{"formula": "Ca2TaWN5", "sg": "Cmc21", "xc": "r2SCAN", "pressure coefficient of the band gap dE_g/dP [meV/GPa]": -214, "calculated slope of Eg versus the natural logarithm of volume [eV]": 11.2, "calculated dE_g^dir/d ln V [eV]": 11.8, "bulk modulus −V(∂P/∂V) [GPa]": 52.2}
{"formula": "TbVO3", "sg": "P21/c", "xc": "r2SCAN+U", "remark": "4f levels left out; 4f moments left out", "pressure coefficient of the band gap dE_g/dP [meV/GPa]": -4.8, "calculated slope of Eg versus the natural logarithm of volume [eV]": 0.96, "calculated dE_g^dir/d ln V [eV]": 0.78, "d(log moment)/d(log volume)": 0.27, "bulk modulus −V(∂P/∂V) [GPa]": 201}